Calculated properties

With DFT-r2SCAN, we obtain for LaSiI [P3̄m1] a bulk modulus K of 21 GPa.
With DFT-r2SCAN, we obtain for TiS [I4₁md] a density ρ of 4.48 g/cc, an E_compound − E_competing phases of 9 meV/atom, an E_coh per atom of 5.46 eV/atom and a DOS at EF of 0.05 per eV per atom. As measured, TiS (rhombohedral, high temperature form) has a density of 4.5 g/cm³.
Calculations on Mg4ZnS5 [P3m1] (temperature: 300, grain: 20) with Boltzmann equation in PET-MAD, on a structure that the potential relaxed and DFT didn't yield a proportion of lattice thermal conductivity due to interband phonon tunnelling at 300 K (Boltzmann transport, machine-learned interatomic potential) of 15.15 %, a fractional four-phonon scattering rate Γ4/Γ_tot of heat-carrying phonons at 300 K from the Boltzmann transport equation (BTE) using an ML interatomic potential of 11.1 %, a cutoff MFP giving half of the total lattice thermal conductivity at 300 K by the BTE with a machine-learned force field of 6.9 nm, a phonon thermal conductivity along a at 300 K from the BTE with MLIP force constants of 2.88 W/m-K, a phononic thermal conductivity κph parallel to the crystallographic b axis at 300 K from the BTE with a machine learning potential (MLP) of 2.88 W/m-K and a phonon thermal conductivity along the c axis at 300 K from the BTE with an ML potential of 1.71 W/m-K.
Calculations on GaVO₄ [R3c] with DFT-HSE06 yield a computed band-gap energy of 4.96 eV.
Calculations on Ru₃OsSi₄ [Im3̄m] with DFT-PBEsol yield a bulk modulus K of 287 GPa.
With DFT-r2SCAN, we obtain for the (101̄2) facet of SrHfS₂ [P6₃/mmc] a surface energy σ of 0.74 J/m².
Calculations on the (102) facet of NaCa₂Zn₄N₄F [P2₁/m] with DFT-r2SCAN yield a surface energy σ of 0.84 J/m².
With r²SCAN+rVV10, we obtain for ordered WSe₁.₅S₀.₅ [P3m1] (temperature: 300) a lattice thermal conductivity along [001] at 300 K obtained by solving the BTE with r2SCAN force constants of 1.93 W/m-K.